Simulation summary

InAu3O2(0001) surface (R-3m), d_slab = 6.8 Å
functional: GGA-PBEsol
specific surface energy: 0.13 J/m2

ordered Zr0.75Ti0.25Se2 (Pmm2), nanosheet, layer count 1
functional: LDA
remark: doubtful
IP: 5.88 eV

BiSbSeTe2 (P2/m)
functional: PBE+D3(BJ)
lowest zone-center optical phonon frequency (negative if imaginary): 43.56 cm-1

Y3Au2 (P4/mbm), neutral Y vacancy (V_{Y}) (14-fold site), in the gold-rich limit, using a cell of 30 atoms
functional: GGA-PBEsol
defect formation energy: 0.44 eV

MgInAl2Si2(100) surface (Pmn21), d_slab = 4.0 Å
functional: PET-MAD-S 1.6 (machine-learned potential)
specific surface energy: 0.68 J/m2

SiGe (P3m1), neutral Cu interstitial, 32-atom cell, Ge-rich
functional: rVV10
remark: doubtful: it includes the strain energy of another functional's geometry
defect formation energy: 2.04 eV

Sn2Ge3CSi4 (Cm)
functional: LDA
electronic DOS in a window of about ±0.4 eV centered on the Fermi energy: 0.113 states/eV per atom

fluorite CdF2 (Fm-3m), (110) surface, 5.6 Å film
functional: GGA-PBE
specific surface energy: 0.71 J/m2

YN (P63/mmc), C substituting for N, 1 in 24
functional: r²SCAN
total spin magnetic moment of the cell: 1 μ_B

H-phase Ti2AlN, neutral Al antisite on the Ti site (Al_{Ti}), vs. pure elements, 32 atoms/cell
functional: GGA-PBEsol
defect formation energy: 2.02 eV

KAg2AsO4 (I-42m), (100) surface, 5.9 Å film
functional: GGA-PBEsol
IP: 5.28 eV

HfZrSe2Te2 (P2/m)
functional: rev-vdW-DF2
remark: doubtful: it includes the strain energy of another functional's geometry
heat of formation: -1.14 eV/atom

CrNi3 (I4/mmm), (100) surface, 5.2 Å film
functional: revPBE
remark: not the ground state
magnetic moment: 0.48 μ_B/atom

PdPt5Ge3 (Amm2)
functional: PET-OMat-S (machine-learned potential)
Hill shear modulus: 26.95 GPa
VRH Young's modulus: 76.85 GPa

ZrPtS2Se2, I-on-S substitution (I_{S}) (next to 1 Pt and 2 Zr) in a sheet, 25% I-doped
functional: GGA-PBEsol
remark: doubtful
total spin magnetic moment of the cell: 0.004 μ_B
maximum atom-resolved spin moment: 0.001 μ_B

Hf4CN3 (C2/m)
functional: SevenNet-0 (machine-learned potential)
volume per atom: 11.9 Å³/atom

CuSn4 (Ccce), (110) surface, 11.1 Å film
functional: r²SCAN
remark: doubtful
electronic DOS in a window of about ±0.2 eV centered on the Fermi energy: 0.428 states/eV per atom

ordered In0.5Ga0.5As (P3m1)
functional: HSE
calculated bandgap: 0.45 eV
observed: In0.5Ga0.5As (alloy): band gap 0.8 eV (polycrystal, 100 K, direct, n = 5e16 to 2.5e18 cm-3, photoconductivity)

ordered FeS0.5Se0.5 (P4mm), nanosheet, layer count 1
functional: LDA
remark: doubtful: it includes the strain energy of another functional's geometry
heat of formation: -0.51 eV/atom

GaAlN2 (P3m1)
functional: HSE06@PBE
calculated minimum direct energy gap: 3.985 eV

monoclinic tungsten diphosphide(100) surface, d_slab = 7.4 Å
functional: optB88-vdW
workfunction: 4.97 eV

tetragonal scheelite bismuth vanadate(001) surface, d_slab = 8.7 Å
functional: optB86b-vdW
IP: 7.34 eV

ordered MoSi0.5Ge0.5 (P21)
functional: GGA-PBE
volume per atom: 15.1 Å³/atom

CoCuGeSi (Pmc21)
functional: PET-OMat-S (machine-learned potential)
Hill shear modulus: 49.20 GPa
VRH Young's modulus: 131.5 GPa

TiNb2CN2(010) surface (Imm2), d_slab = 8.7 Å
functional: GGA-PBEsol
electronic DOS in a window of about ±0.2 eV centered on the Fermi energy: 0.462 states/eV per atom

Ga2TeSe (P63mc), sheet, 3 layers
functional: r2SCAN+D3(BJ)
m_h* (harmonic average over directions): 1.774 m0

TaWSe4 (P-6m2), neutral Se vacancy (V_{Se}) (next to 3 W), 24-atom simulation cell
functional: rev-vdW-DF2
remark: doubtful
electronic DOS in a window of about ±0.4 eV centered on the Fermi energy: 0.444 states/eV per atom

ScGa2AlN4 (P-42m), neutral Al antisite on the Ga site (Al_{Ga}), vs. pure elements, 32 atoms/cell
functional: GGA-PBE
defect formation energy: -1.78 eV

ordered Mg0.8Zn0.2S (C2/m)
functional: r²SCAN
remark: doubtful: it includes the strain energy of another functional's geometry
heat of formation: -1.47 eV/atom

AlGa5Se3S3, neutral Ga vacancy (V_{Ga}) (next to 1 Al, 2 S and 1 Se) in a sheet, 36-atom simulation cell
functional: r²SCAN
calculated maximum bandgap in the neighbourhood of the Fermi energy: 2.138 eV
calculated HOMO-LUMO gap: 0.000 eV

ordered Mg0.8Zn0.2O (C2/m)
functional: GGA-PBEsol
calculated bandgap: 3.48 eV

ordered Hf0.8Zr0.2Se2 (C2/m), nanosheet, 2L
functional: r2SCAN+D3(BJ)
remark: doubtful
m_e*: 0.41 m0